Relaxed structures from a DFT study of interstitial H in amorphous In-Al-Zn oxide (In:Al:Zn = 3:1:2)

They can include metastable forms and reference structures, such as a clean host or a free molecule. Learned potentials proposed many of the starting structures, and made any amorphous part.

A periodic cell (Al11HIn33O88Zn22, charge +1), relaxed in r2SCAN:
155
Lattice="12.5392 0 0 0 12.5392 0 0 0 12.5392" pbc="T T T"
O 0.625 3.583 0.187
Zn 9.817 0.478 0.285
O 4.16 4.016 0.378
O 10.114 4.198 0.39
O 5.987 0.948 0.841
O 11.706 0.887 0.85
Zn 4.16 0.143 1.035
O 8.014 10.174 0.98
Zn 0.043 11.557 0.991
O 12.383 6.123 1.058
Zn 0.759 7.909 1.135
O 2.768 1.505 1.159
In 10.372 6.957 1.247
O 8.34 7.37 1.363
Zn 6.978 11.881 1.351
Zn 6.444 2.749 1.545
O 6.285 5.147 1.494
O 4.493 8.335 1.677
In 6.519 8.959 1.71
O 8.764 0.125 1.843
O 11.349 8.736 1.798
In 9.889 10.437 1.85
O 1.644 10.592 1.891
Al 9.812 3.835 2.064
In 0.45 4.377 2.18
In 4.348 4.804 2.331
O 8.401 2.838 2.389
Zn 2.847 9.003 2.429
O 11.325 3.224 2.701
O 11.556 11.578 2.716
O 9.715 5.483 2.766
O 6.086 10.815 2.758
O 2.371 4.088 2.906
In 7.569 6.033 2.858
In 11.693 1.212 2.96
O 1.38 7.794 3.036
O 3.732 12.4 3.146
Al 8.518 1.244 3.159
In 3.083 2.002 3.193
O 5.133 2.966 3.15
Zn 1.81 11.784 3.362
O 6.934 7.947 3.594
Zn 12.192 8.673 3.68
O 1.048 0.99 3.794
O 4.065 6.224 3.773
O 9.209 10.503 3.845
Al 4.747 11.11 3.794
O 0.107 5.305 4.143
O 3.845 9.581 4.134
O 9.94 0.988 4.18
O 7.142 1.063 4.23
Zn 5.039 7.805 4.227
Zn 10.842 6 4.262
In 2.07 6.111 4.373
O 7.38 4.821 4.492
Zn 10.684 11.488 4.516
O 10.617 7.865 4.61
In 8.638 8.776 4.789
In 6.453 3.004 4.893
O 0.287 9.918 5.027
Zn 7.355 11.865 5.123
O 3.178 2.023 5.336
O 5.229 11.539 5.465
In 2.264 9.553 5.594
O 2.183 11.723 5.686
O 11.815 2.301 5.764
O 2.325 7.523 5.848
Zn 8.64 4.897 5.927
O 7.41 10.051 5.931
In 0.653 0.727 5.966
In 12.468 4.22 6.043
O 2.021 4.547 6.026
O 10.573 5.292 6.145
O 8.429 7.086 6.09
O 5.053 4.011 6.234
O 5.5 7.775 6.202
O 11.406 12.117 6.177
In 3.805 0.286 6.31
In 9.887 1.399 6.308
Al 3.36 3.468 6.336
O 8.211 2.978 6.407
O 8.424 12.426 6.749
In 10.432 7.337 6.934
O 9.928 9.456 6.919
In 5.587 9.893 6.9
In 11.882 10.165 6.92
Zn 3.736 7.237 7.021
Al 6.982 7.301 7.047
O 5.247 1.151 7.445
O 12.326 8.071 7.375
O 3.598 9.449 7.36
Al 5.443 4.769 7.809
O 6.939 5.696 7.761
Zn 6.896 0.303 7.915
O 1.354 0.981 7.927
In 8.425 10.47 7.914
O 3.363 2.914 8.04
O 12.348 3.989 8.191
O 4.109 5.834 8.227
Zn 7.785 2.939 8.314
O 7.125 8.546 8.283
O 10.273 1.829 8.362
O 6.278 11.088 8.514
Al 4.775 2.142 8.827
O 0.194 10.534 8.832
Al 10.816 3.406 8.915
O 5.917 3.494 8.932
O 9.835 6.919 8.919
In 1.478 2.854 8.956
Al 3.317 9.52 9.099
O 9.165 4.068 9.25
Zn 8.267 5.836 9.2
O 7.818 1.257 9.319
H 0.214 5.529 9.326
In 0.383 8.27 9.308
O 2.402 8.046 9.397
O 3.022 11.208 9.482
O 9.429 11.445 9.53
Al 9.627 0.736 9.693
In 1.231 12.255 9.656
In 2.882 6.012 9.929
O 0.468 6.137 10.058
Zn 6.591 8.731 10.131
O 4.697 9.295 10.171
O 11.442 0.452 10.258
O 4.885 1.158 10.282
O 2.381 4.094 10.392
Al 10.041 7.773 10.43
In 4.937 11.498 10.49
O 11.353 3.463 10.593
O 11.421 8.813 10.562
In 11.301 10.886 10.585
O 1.529 1.579 10.714
O 8.59 8.692 10.797
O 7.585 5.616 11.027
In 6.823 1.224 11.309
O 4.391 6.382 11.255
O 9.207 1.537 11.351
In 8.867 3.75 11.386
O 6.856 11.673 11.395
Zn 8.386 10.498 11.586
O 0.652 11.308 11.649
In 12.192 1.859 11.67
O 10.332 6.578 11.693
In 11.934 5.126 11.751
In 5.752 4.946 11.924
O 6.955 3.173 12.072
Zn 7.841 7.234 12.064
In 4.188 8.271 12.132
O 6.281 8.387 12.106
In 2.608 2.906 12.16
O 2.095 8.51 12.425
Zn 2.23 10.495 12.439
O 10.214 11.115 12.369
O 4.009 11.176 12.377

A periodic cell (Al11HIn33O88Zn22, charge +1), relaxed in HSE06:
155
Lattice="12.5392 0 0 0 12.5392 0 0 0 12.5392" pbc="T T T"
O 0.62 3.595 0.184
Zn 9.828 0.469 0.286
O 4.131 4.058 0.374
O 10.09 4.212 0.378
O 6 0.94 0.833
O 11.715 0.899 0.844
Zn 4.163 0.166 1.031
O 8.022 10.177 0.996
Zn 0.045 11.57 0.98
O 12.371 6.108 1.056
Zn 0.745 7.891 1.147
O 2.785 1.537 1.161
In 10.369 6.952 1.241
O 8.347 7.353 1.357
Zn 6.996 11.889 1.387
Zn 6.452 2.737 1.545
O 6.271 5.154 1.502
O 4.51 8.342 1.681
In 6.527 8.96 1.706
O 11.339 8.72 1.805
In 9.904 10.419 1.846
O 8.771 0.142 1.855
O 1.637 10.614 1.89
Al 9.822 3.842 2.054
In 0.451 4.38 2.178
In 4.34 4.795 2.334
O 8.414 2.847 2.383
Zn 2.839 9 2.412
O 11.334 3.218 2.676
O 6.065 10.806 2.74
O 11.544 11.589 2.705
O 9.728 5.486 2.763
In 7.576 6.027 2.843
O 2.363 4.076 2.89
In 11.697 1.212 2.952
O 1.373 7.791 3.039
O 5.135 2.973 3.145
Al 8.534 1.262 3.165
In 3.076 2.014 3.188
O 3.732 12.412 3.168
Zn 1.812 11.794 3.369
O 6.945 7.936 3.578
Zn 12.196 8.675 3.702
O 1.03 0.987 3.813
O 4.038 6.219 3.758
O 9.231 10.464 3.828
Al 4.737 11.098 3.78
O 0.118 5.292 4.148
O 3.825 9.586 4.126
O 9.953 1.002 4.185
O 7.154 1.091 4.23
Zn 5.041 7.79 4.205
Zn 10.856 6.003 4.267
In 2.06 6.122 4.386
O 7.398 4.82 4.475
Zn 10.662 11.506 4.503
O 10.616 7.864 4.628
In 8.636 8.768 4.79
In 6.46 3.025 4.879
O 0.313 9.908 5.059
Zn 7.337 11.887 5.143
O 3.193 2.036 5.315
O 5.241 11.517 5.446
In 2.284 9.56 5.609
O 2.195 11.735 5.714
O 11.816 2.297 5.794
O 2.336 7.532 5.846
Zn 8.653 4.893 5.922
O 7.424 10.052 5.926
In 0.639 0.713 5.988
O 2.014 4.539 6.025
In 12.466 4.213 6.056
O 10.586 5.301 6.146
O 8.431 7.087 6.093
In 3.838 0.297 6.235
O 5.051 4.007 6.223
O 5.511 7.772 6.185
O 11.404 12.104 6.169
In 9.89 1.402 6.319
Al 3.357 3.467 6.331
O 8.223 2.981 6.404
O 8.421 12.438 6.748
In 10.425 7.34 6.943
O 9.932 9.456 6.94
In 5.61 9.876 6.901
In 11.878 10.161 6.924
Zn 3.755 7.237 7.012
Al 6.983 7.293 7.045
O 5.242 1.128 7.425
O 12.31 8.07 7.389
O 3.624 9.439 7.371
Al 5.441 4.76 7.799
O 6.934 5.692 7.762
Zn 6.89 0.293 7.941
In 8.434 10.483 7.901
O 1.298 0.99 7.953
O 3.355 2.894 8.028
O 12.347 3.978 8.204
O 4.106 5.822 8.217
Zn 7.797 2.94 8.312
O 7.109 8.535 8.274
O 10.262 1.829 8.37
O 6.308 11.063 8.496
Al 4.777 2.126 8.799
O 0.188 10.544 8.826
Al 10.82 3.395 8.934
O 5.913 3.477 8.903
O 9.819 6.922 8.92
In 1.48 2.85 8.961
Al 3.322 9.514 9.107
Zn 8.261 5.826 9.213
O 7.815 1.262 9.323
O 9.17 4.059 9.278
H 0.218 5.529 9.34
In 0.382 8.268 9.305
O 2.395 8.046 9.411
O 3.017 11.196 9.489
O 9.432 11.452 9.518
Al 9.616 0.739 9.705
In 1.238 12.251 9.656
In 2.897 6.007 9.922
O 0.465 6.136 10.068
Zn 6.584 8.746 10.123
O 4.688 9.301 10.193
O 11.415 0.461 10.285
O 4.901 1.14 10.251
O 2.386 4.096 10.38
Al 10.039 7.782 10.423
O 11.413 8.827 10.531
In 4.917 11.497 10.509
O 11.364 3.459 10.604
In 11.296 10.896 10.574
O 1.528 1.584 10.719
O 8.585 8.692 10.794
O 7.574 5.607 11.042
O 4.396 6.38 11.246
In 6.816 1.214 11.302
O 9.177 1.533 11.364
In 8.84 3.734 11.397
O 6.846 11.669 11.364
Zn 8.379 10.498 11.601
O 0.648 11.306 11.629
In 12.202 1.86 11.666
In 11.919 5.126 11.749
O 10.349 6.6 11.692
In 5.747 4.951 11.944
O 6.928 3.167 12.06
Zn 7.844 7.24 12.057
In 4.199 8.248 12.146
O 6.281 8.391 12.112
In 2.592 2.936 12.167
Zn 2.224 10.492 12.441
O 10.219 11.105 12.369
O 3.987 11.21 12.374
O 2.126 8.51 12.482

A periodic cell (Al11HIn33O88Zn22, charge -1), relaxed in r2SCAN:
155
Lattice="12.5392 0 0 0 12.5392 0 0 0 12.5392" pbc="T T T"
O 0.777 3.655 0.086
Zn 1.968 10.433 0.065
Zn 9.811 0.493 0.225
O 4.013 4.284 0.319
O 9.869 4.49 0.468
Zn 12.306 11.762 0.745
O 7.964 10.33 0.831
O 6.031 0.885 0.856
O 11.612 1.117 0.883
O 12.417 6.061 1.047
Zn 4.185 0.063 1.103
O 2.896 1.532 1.099
In 10.306 6.755 1.059
O 8.264 7.421 1.218
Zn 0.772 7.843 1.153
Zn 6.449 2.789 1.517
O 4.59 8.32 1.543
O 6.247 5.135 1.55
In 6.559 9.004 1.642
Zn 7.054 11.952 1.608
In 9.924 10.267 1.736
O 11.304 8.525 1.795
O 8.837 0.151 1.863
O 1.723 10.354 2.032
Al 9.746 3.891 2.084
In 0.479 4.351 2.129
In 4.286 4.79 2.32
O 8.346 2.868 2.388
Zn 2.957 8.89 2.476
O 11.296 3.295 2.639
O 11.693 11.623 2.589
O 9.639 5.536 2.808
In 7.545 6.075 2.821
O 6.087 10.776 2.797
In 11.631 1.238 2.997
O 2.355 4.045 2.985
O 5.097 2.932 3.076
O 1.439 7.656 3.056
O 3.739 12.354 3.071
Al 8.549 1.277 3.151
In 3.089 1.923 3.197
Zn 1.757 11.729 3.297
O 1.073 1.031 3.621
O 6.917 7.97 3.563
Zn 12.188 8.41 3.664
O 9.527 10.29 3.738
O 4.086 6.209 3.788
Al 4.75 11.138 3.842
O 7.108 1.044 4.12
O 9.924 1.154 4.178
O 0.1 5.278 4.202
O 3.935 9.546 4.217
Zn 10.793 5.873 4.286
Zn 5.039 7.787 4.279
In 2.094 6.023 4.418
Zn 11.201 11.033 4.365
O 7.36 4.857 4.471
O 10.615 7.733 4.722
In 8.64 8.734 4.7
In 6.506 2.989 4.753
O 0.141 9.714 5.042
Zn 7.313 12.109 5.347
O 3.084 1.737 5.397
O 2.092 11.646 5.454
O 5.262 11.696 5.472
O 11.862 2.313 5.7
In 2.204 9.516 5.677
In 0.794 0.839 5.793
O 7.584 10.151 5.815
O 2.383 7.473 5.882
O 11.532 12.163 5.912
Zn 8.541 4.766 6.013
O 5.024 3.734 6.092
In 12.431 4.224 6.093
O 2.031 4.405 6.051
O 10.466 5.197 6.158
O 8.35 7.256 6.161
In 10.009 1.33 6.299
O 8.222 2.814 6.3
Al 3.333 3.243 6.269
O 5.458 7.781 6.299
In 5.702 9.892 6.633
In 3.587 12.474 6.704
O 8.511 12.476 6.839
In 10.372 7.273 6.908
In 12.073 10.432 7.026
Al 6.881 7.045 7.077
O 10.254 9.403 7.09
Zn 3.683 7.083 7.173
O 3.754 10.141 7.216
O 7.023 5.304 7.374
H 12.288 7.117 7.357
Al 5.489 4.473 7.655
O 1.475 0.945 7.784
O 1.297 9.564 7.788
In 8.771 10.624 7.769
O 3.416 2.748 7.961
O 4.947 0.455 8.189
Zn 7.819 2.754 8.206
O 12.291 3.854 8.192
O 4.261 5.587 8.165
O 10.198 1.843 8.445
O 6.747 10.367 8.416
O 6.979 7.562 8.72
O 5.926 3.229 8.805
Al 2.964 9.687 8.767
O 11.885 11.453 8.759
Zn 6.697 12.256 8.797
In 1.52 2.901 8.86
O 9.872 6.83 8.876
In 0.607 7.802 8.861
O 2.766 7.843 8.871
Al 4.656 2.027 8.994
Al 10.722 3.46 8.969
O 9.025 4.082 9.221
Zn 8.13 5.957 9.199
O 7.714 1.211 9.365
O 2.666 11.342 9.438
In 0.913 12.4 9.637
Zn 6.129 8.863 9.743
O 9.202 11.498 9.729
Al 9.514 0.793 9.825
In 3.083 5.947 9.938
O 11.662 8.813 9.946
O 4.336 9.559 10.032
O 0.968 6.188 10.134
O 2.716 3.94 10.253
Al 10.268 7.806 10.274
O 11.157 0.593 10.628
O 1.359 1.669 10.613
In 11.106 10.783 10.571
In 4.356 11.706 10.605
O 4.519 1.44 10.677
O 11.199 3.669 10.672
O 8.991 8.832 10.887
O 6.463 11.782 10.861
O 7.611 5.724 11.107
O 4.555 6.618 11.192
In 6.703 1.304 11.379
In 8.81 3.869 11.384
Zn 7.851 10.399 11.367
O 8.939 1.623 11.468
In 12.306 5.306 11.55
O 10.68 6.673 11.543
O 0.58 11.32 11.594
In 12.137 2.089 11.712
Zn 7.834 7.522 11.816
O 6.339 8.811 11.779
In 2.808 2.803 12.013
In 5.753 5.121 12.001
In 4.171 8.533 12.015
O 6.825 3.277 12.082
O 2.08 8.473 12.421
O 3.83 11.073 12.496
O 10.475 11.147 12.511

A periodic cell (Al11HIn33O88Zn22, charge -1), relaxed in HSE06:
155
Lattice="12.5392 0 0 0 12.5392 0 0 0 12.5392" pbc="T T T"
O 0.751 3.655 0.091
Zn 1.984 10.431 0.059
Zn 9.826 0.481 0.199
O 3.997 4.292 0.34
O 9.841 4.492 0.453
Zn 12.309 11.75 0.745
O 6.035 0.867 0.842
O 11.629 1.108 0.874
O 7.976 10.308 0.859
O 12.408 6.045 1.037
Zn 4.179 0.092 1.106
O 2.898 1.566 1.106
In 10.306 6.751 1.053
O 8.274 7.401 1.221
Zn 0.752 7.833 1.159
Zn 6.444 2.758 1.517
O 4.587 8.333 1.542
O 6.221 5.168 1.555
In 6.55 8.999 1.644
Zn 7.072 11.948 1.62
In 9.941 10.253 1.738
O 11.295 8.509 1.801
O 8.84 0.174 1.853
O 1.702 10.383 2.024
Al 9.752 3.895 2.07
In 0.469 4.358 2.134
In 4.28 4.781 2.333
O 8.351 2.879 2.379
Zn 2.932 8.903 2.46
O 11.3 3.287 2.611
O 11.675 11.624 2.595
O 9.654 5.534 2.801
In 7.555 6.062 2.806
O 6.07 10.771 2.778
In 11.634 1.231 2.974
O 2.34 4.037 2.97
Al 8.568 1.295 3.145
O 5.096 2.935 3.077
O 1.421 7.657 3.058
O 3.733 12.365 3.078
In 3.074 1.934 3.203
Zn 1.762 11.736 3.313
O 1.057 1.033 3.645
O 6.921 7.954 3.55
Zn 12.184 8.422 3.685
O 9.536 10.258 3.73
O 4.056 6.205 3.779
Al 4.736 11.124 3.821
O 7.128 1.071 4.118
O 9.944 1.171 4.17
O 0.101 5.271 4.213
O 3.912 9.546 4.201
Zn 10.793 5.88 4.296
Zn 5.029 7.777 4.267
In 2.078 6.034 4.423
Zn 11.189 11.043 4.378
O 7.381 4.851 4.455
O 10.608 7.738 4.741
In 8.627 8.726 4.693
In 6.511 3.002 4.75
O 0.148 9.728 5.066
Zn 7.309 12.115 5.334
O 3.096 1.751 5.389
O 5.267 11.67 5.443
O 2.096 11.652 5.473
O 11.861 2.315 5.742
In 2.203 9.519 5.695
In 0.779 0.837 5.814
O 7.588 10.149 5.803
O 2.386 7.481 5.873
O 11.535 12.163 5.928
O 2.023 4.401 6.046
Zn 8.547 4.765 6.016
O 5.025 3.735 6.083
In 12.427 4.224 6.109
O 10.476 5.217 6.17
O 8.352 7.279 6.176
In 10.007 1.342 6.297
O 8.234 2.819 6.301
Al 3.332 3.251 6.274
O 5.468 7.783 6.287
In 5.715 9.886 6.621
In 3.618 12.492 6.64
O 8.528 12.474 6.807
In 10.369 7.295 6.921
Al 6.88 7.043 7.077
O 10.275 9.423 7.127
In 12.082 10.45 7.052
Zn 3.688 7.098 7.171
O 3.771 10.103 7.204
O 7.019 5.304 7.36
H 12.29 7.155 7.384
Al 5.485 4.476 7.646
In 8.773 10.639 7.749
O 1.494 0.962 7.782
O 1.303 9.576 7.809
O 3.423 2.767 7.968
O 4.991 0.484 8.072
Zn 7.83 2.757 8.211
O 12.297 3.842 8.206
O 4.252 5.583 8.153
O 6.755 10.359 8.396
O 10.187 1.845 8.453
O 6.956 7.541 8.722
O 5.933 3.231 8.784
Al 2.988 9.676 8.761
O 11.955 11.494 8.777
Zn 6.68 12.246 8.793
Al 4.687 2.005 8.945
In 1.526 2.887 8.863
O 9.871 6.85 8.883
In 0.601 7.828 8.893
O 2.757 7.838 8.87
Al 10.727 3.449 8.989
O 9.034 4.079 9.248
Zn 8.134 5.963 9.212
O 7.701 1.199 9.355
O 2.739 11.342 9.421
In 1.006 12.387 9.632
Zn 6.139 8.858 9.75
O 9.228 11.5 9.686
Al 9.484 0.795 9.823
In 3.071 5.933 9.916
O 11.65 8.846 9.959
O 4.335 9.527 10.055
O 0.969 6.215 10.156
O 2.677 3.942 10.271
Al 10.264 7.826 10.281
O 4.578 1.371 10.604
O 1.343 1.664 10.612
In 11.129 10.835 10.558
In 4.391 11.665 10.634
O 11.086 0.594 10.681
O 11.22 3.665 10.679
O 8.957 8.81 10.883
O 6.488 11.755 10.857
O 7.584 5.703 11.112
O 4.525 6.577 11.195
In 6.688 1.293 11.367
In 8.768 3.853 11.395
Zn 7.853 10.371 11.4
O 8.89 1.628 11.472
In 12.296 5.309 11.539
O 10.692 6.693 11.546
O 0.6 11.336 11.583
In 12.13 2.078 11.701
Zn 7.827 7.497 11.829
O 6.324 8.784 11.8
In 5.734 5.108 12.018
In 4.168 8.477 12.021
In 2.742 2.863 12.056
O 6.789 3.268 12.087
O 2.095 8.472 12.456
O 3.826 11.104 12.508
O 10.485 11.115 12.51

A periodic cell (Al11In33O88Zn22), relaxed in r2SCAN:
154
Lattice="12.5392 0 0 0 12.5392 0 0 0 12.5392" pbc="T T T"
O 0.835 3.556 0.099
O 10.511 11.012 0.153
Zn 9.834 0.425 0.268
O 4.12 4.25 0.315
O 9.896 4.488 0.489
O 7.817 10.355 0.729
O 5.98 0.864 0.824
O 0.046 6.018 0.949
Zn 12.274 11.593 0.938
O 11.62 1.022 0.962
In 10.48 6.6 0.984
Zn 4.153 0.043 1.108
O 2.914 1.547 1.103
Zn 0.8 7.919 1.074
O 8.614 7.642 1.235
O 4.37 8.371 1.369
Zn 6.444 2.678 1.516
O 6.217 5.625 1.478
In 6.309 9.097 1.52
In 9.683 9.665 1.47
Zn 7.065 11.976 1.611
O 11.441 8.411 1.741
O 8.761 0.256 1.84
O 1.671 10.297 1.87
Al 9.761 3.903 2.117
In 0.558 4.333 2.115
In 4.365 4.904 2.275
O 8.337 2.935 2.457
Zn 2.909 8.922 2.509
O 11.331 3.338 2.635
O 5.971 10.827 2.716
O 9.689 5.562 2.808
In 7.639 6.194 2.807
O 12.176 11.756 2.888
O 5.178 3.039 3.013
O 2.442 4.135 2.96
O 1.443 7.651 2.997
O 3.619 12.336 3.047
In 11.702 1.313 3.053
Al 8.566 1.318 3.172
In 3.129 1.982 3.194
Zn 1.642 11.764 3.225
O 6.881 8.087 3.424
O 9.632 10.208 3.474
O 1.144 1.291 3.719
Zn 12.224 8.424 3.662
O 4.121 6.27 3.791
Al 4.677 11.166 3.821
O 7.11 1.12 4.138
O 9.949 1.128 4.184
O 0.135 5.281 4.203
O 3.912 9.552 4.184
Zn 10.858 5.928 4.27
Zn 5.074 7.819 4.302
Zn 11.162 11.007 4.338
In 2.134 6.027 4.4
O 7.413 4.964 4.456
In 8.605 8.841 4.584
In 6.55 3.087 4.707
O 10.608 7.784 4.72
O 0.15 9.644 5.137
O 3.307 1.773 5.355
O 2.081 11.655 5.422
O 5.248 11.718 5.43
Zn 7.265 12.214 5.376
In 2.214 9.531 5.682
O 7.625 10.259 5.738
In 0.723 0.772 5.782
O 11.832 2.299 5.764
O 2.365 7.487 5.883
O 2.065 4.394 6.019
Zn 8.608 4.784 5.987
O 11.479 12.085 5.952
O 5.088 3.808 6.063
In 12.467 4.207 6.082
O 8.285 7.388 6.067
Al 3.405 3.276 6.244
O 10.526 5.294 6.167
In 10 1.321 6.326
O 8.286 2.859 6.3
O 5.465 7.839 6.308
In 3.586 0.025 6.646
In 5.738 9.947 6.596
In 10.245 7.347 6.842
O 8.445 0 6.903
Al 6.891 7.087 7.064
In 12.141 10.39 7.126
Zn 3.652 7.136 7.186
O 10.292 9.423 7.154
O 3.761 10.153 7.156
O 7.105 5.349 7.351
Al 5.567 4.519 7.616
O 1.563 0.885 7.715
In 8.811 10.672 7.756
O 3.446 2.773 7.939
O 1.305 9.533 8.04
O 4.314 5.618 8.094
O 4.967 0.477 8.163
Zn 7.869 2.797 8.208
O 12.321 3.827 8.191
O 6.793 10.391 8.371
O 10.216 1.809 8.503
O 7.07 7.573 8.712
Al 3.067 9.72 8.729
Zn 6.731 12.305 8.742
In 1.536 2.829 8.822
O 5.962 3.278 8.78
O 9.959 6.889 8.82
O 11.85 11.529 8.794
Al 4.701 2.059 8.959
Al 10.774 3.418 9.004
O 2.922 7.88 8.983
O 9.096 4.105 9.242
Zn 8.213 5.976 9.204
O 7.707 1.27 9.38
O 2.735 11.332 9.477
In 0.978 12.336 9.603
Zn 6.226 8.876 9.725
In 3.128 5.846 9.835
O 9.159 11.499 9.778
Al 9.462 0.815 9.885
In 0.998 8.239 9.922
O 4.466 9.63 9.977
O 1.039 6.189 10.124
O 11.639 8.931 10.09
O 2.671 3.893 10.245
Al 10.312 7.809 10.273
O 1.349 1.606 10.564
In 4.424 11.761 10.588
O 4.549 1.497 10.654
O 11.266 3.563 10.707
In 11.089 10.892 10.667
O 11.022 0.547 10.794
O 6.498 11.823 10.816
O 9.016 8.812 10.924
O 7.699 5.745 11.123
O 4.528 6.561 11.138
Zn 7.879 10.449 11.27
In 6.705 1.347 11.39
In 8.844 3.85 11.405
O 8.89 1.633 11.528
In 12.425 5.185 11.488
O 10.803 6.608 11.454
O 0.538 11.38 11.62
In 12.201 1.964 11.783
In 4.122 8.498 11.828
O 6.314 8.7 11.789
Zn 7.888 7.525 11.894
O 1.886 8.536 11.942
In 2.879 2.793 12.008
In 5.809 5.171 11.989
O 6.857 3.324 12.178
Zn 2.01 10.527 12.502
O 3.861 11.081 12.452

A periodic cell (Al11HIn33O88Zn22, charge +1), relaxed in r2SCAN:
155
Lattice="12.5392 0 0 0 12.5392 0 0 0 12.5392" pbc="T T T"
O 0.764 3.616 0.027
Zn 9.851 0.498 0.259
O 4.179 3.906 0.304
O 10.135 4.228 0.337
O 11.744 0.936 0.808
O 6.007 0.93 0.856
O 12.356 6.109 1.026
O 8.021 10.206 0.966
Zn 0.105 11.632 0.969
Zn 4.219 0.035 1.1
Zn 0.757 7.873 1.103
O 2.764 1.357 1.187
In 10.346 6.95 1.209
O 8.308 7.365 1.315
Zn 7.017 11.896 1.422
Zn 6.456 2.751 1.535
O 6.248 5.135 1.456
O 4.522 8.356 1.679
In 6.542 8.974 1.704
O 8.802 0.146 1.822
O 11.351 8.715 1.764
In 9.935 10.434 1.795
O 1.662 10.613 1.878
Al 9.826 3.845 2.006
In 0.484 4.354 2.059
In 4.32 4.762 2.271
O 8.42 2.847 2.353
Zn 2.849 9.008 2.393
O 11.351 3.23 2.617
O 9.697 5.481 2.727
O 11.584 11.608 2.669
O 2.375 4.019 2.837
In 7.546 6.025 2.816
O 6.12 10.821 2.817
In 11.696 1.226 2.947
O 1.381 7.796 3.012
Al 8.536 1.26 3.138
O 5.123 2.953 3.132
O 3.769 12.377 3.136
In 3.1 1.958 3.216
Zn 1.841 11.775 3.367
O 6.936 7.933 3.575
O 4.044 6.198 3.709
Zn 12.176 8.64 3.656
O 1.066 0.997 3.758
O 9.301 10.435 3.787
Al 4.755 11.102 3.839
O 0.122 5.27 4.068
O 3.847 9.568 4.123
O 9.944 0.979 4.158
O 7.145 1.082 4.195
Zn 10.857 5.968 4.209
Zn 5.023 7.783 4.178
In 2.064 6.097 4.342
O 7.365 4.815 4.452
Zn 10.752 11.425 4.485
O 10.62 7.82 4.599
In 8.645 8.768 4.769
In 6.436 3.01 4.877
O 0.237 9.881 5.026
Zn 7.292 11.909 5.125
O 3.219 1.976 5.364
In 2.236 9.521 5.547
O 5.187 11.574 5.511
O 2.155 11.688 5.582
O 11.806 2.257 5.675
O 2.315 7.497 5.829
In 0.629 0.684 5.902
Zn 8.641 4.889 5.876
O 7.41 10.078 5.865
In 12.467 4.178 5.956
O 2.024 4.504 5.972
O 10.578 5.259 6.097
O 8.42 7.062 6.061
O 5.05 4.007 6.247
O 5.478 7.755 6.161
O 11.39 12.089 6.169
In 9.874 1.379 6.275
Al 3.367 3.446 6.325
O 8.187 2.979 6.383
In 3.694 0.233 6.451
O 8.382 12.448 6.74
In 10.434 7.312 6.897
O 9.913 9.441 6.88
In 5.606 9.879 6.868
In 11.879 10.133 6.949
Zn 3.721 7.25 7.021
Al 6.963 7.279 7.005
O 3.601 9.504 7.289
O 12.304 8.054 7.407
O 5.164 1.095 7.564
O 1.514 0.914 7.806
Al 5.406 4.779 7.828
O 6.906 5.694 7.751
Zn 6.868 0.304 7.931
In 8.432 10.485 7.873
O 3.361 2.985 8.076
O 12.339 3.845 8.068
O 7.101 8.547 8.216
O 10.24 1.834 8.325
Zn 7.769 2.947 8.29
O 4.082 5.857 8.256
O 6.306 11.065 8.505
In 1.437 2.814 8.825
O 0.203 10.57 8.819
Al 4.748 2.165 8.886
Al 10.809 3.413 8.864
O 9.808 6.93 8.885
O 5.899 3.509 8.955
Al 3.313 9.594 9.026
O 9.158 4.077 9.213
Zn 8.249 5.842 9.166
O 7.79 1.28 9.323
O 2.39 8.145 9.279
In 0.353 8.101 9.361
O 3.08 11.301 9.387
O 9.447 11.474 9.483
In 1.24 12.252 9.613
Al 9.622 0.752 9.666
In 2.837 6.165 9.937
Zn 6.572 8.802 10.066
O 4.67 9.323 10.128
O 11.472 0.494 10.211
O 0.719 6.252 10.341
O 4.799 1.251 10.399
O 2.383 4.096 10.367
Al 9.991 7.821 10.377
O 11.374 3.522 10.532
O 11.374 8.849 10.499
In 11.32 10.913 10.54
In 4.935 11.521 10.483
O 1.543 1.604 10.617
O 8.543 8.739 10.734
H 1.633 4.332 10.943
O 7.562 5.623 10.994
In 6.824 1.238 11.324
O 9.239 1.558 11.323
In 8.877 3.77 11.348
O 4.346 6.377 11.299
O 6.854 11.699 11.333
In 12.191 1.925 11.619
In 11.937 5.248 11.634
O 10.28 6.629 11.647
Zn 8.377 10.528 11.569
O 0.681 11.344 11.618
In 5.741 4.929 11.879
Zn 7.806 7.259 12.009
In 2.747 2.632 12.142
O 6.982 3.179 12.071
In 4.208 8.31 12.127
O 6.28 8.447 12.07
O 10.214 11.137 12.319
Zn 2.225 10.497 12.43
O 4.025 11.136 12.361
O 2.126 8.528 12.456
